{"formula": "TiO2 (112) [I41/amd] covered by rhombohedral La4Ti3O12 (10-14), lattice match 2", "xc": "r²SCAN+rVV10", "work of separation [J/m²]": 1.39, "shortest distance across [Å]": 1.83, "interface dipole [eV]": -2.52}
{"formula": "InSb–AlSb heterointerface (substrate: In0.375Al0.625Sb(001))", "xc": "HSE06 + SOC", "electron barrier from the first layer into the second [eV]": 0.644, "hole barrier from the first layer into the second [eV]": 0.519, "computed first layer's gap [eV]": 0.117, "computed second layer's gap [eV]": 1.28}
{"formula": "Cmce Ga(111) on I-42m Ag2BaGeS4(110)", "xc": "r²SCAN+rVV10", "remark": "this method failed a lab check: work of separation", "work of separation [J/m²]": 1.07}
{"formula": "tetragonal TaAs (001) covered by tetragonal In (001), lattice match 2", "xc": "r²SCAN+rVV10", "shortest distance across [Å]": 2.90, "contact potential [eV]": -0.234}
{"formula": "cubic Cu (100) covered by cubic YAg (100), lattice match 3", "xc": "r²SCAN+rVV10", "work of separation [J/m²]": 2.98, "shortest distance across [Å]": 2.91, "contact potential [eV]": -1.13}
{"formula": "film of Sn (100) on W2C (111)", "xc": "r²SCAN+rVV10", "work of separation [J/m²]": 2.37, "work of adhesion (at most twice the metal's surface energy) [J/m²]": 1.19, "contact angle [degrees]": 0, "spacing [Å]": 1.59}
{"formula": "NbO", "sg": "Pm-3m", "xc": "DFT-r2SCAN", "magnetic moment [μB/atom]": 0.0}
{"formula": "monoclinic Ta2Se3 (10-1)/orthorhombic AgCd2GaS4 (100) stack", "xc": "r²SCAN+rVV10 with HSE06 band edges", "remark": "this method failed a lab check: a barrier's change between two metals on one substrate", "electron barrier [eV]": 0.544, "hole barrier [eV]": 1.68}
{"formula": "tetragonal AgGaS2 (101) on top of orthorhombic PbZrO3 (001)", "xc": "r²SCAN+rVV10 with HSE06 band edges", "valence offset (film less substrate) [eV]": 1.13, "conduction offset (film less substrate) [eV]": -0.135}
{"formula": "rhombohedral Pt2Te3 (0001) covered by cubic Pt (111)", "xc": "r²SCAN+rVV10", "work of separation [J/m²]": 1.71, "shortest distance across [Å]": 2.55, "contact potential [eV]": 1.11}
{"formula": "hexagonal BeO (0001)B covered by orthorhombic LaFeO3 (110), lattice match 2", "xc": "r²SCAN+rVV10", "work of separation [J/m²]": 1.96, "shortest distance across [Å]": 1.53, "interface dipole [eV]": -0.884}
{"formula": "Fd-3m Ge(111) on C2/c Y2SiO5(10-1)", "xc": "r²SCAN+rVV10 with HSE06 band edges", "valence offset (film less substrate) [eV]": 3.47, "conduction offset (film less substrate) [eV]": -2.42}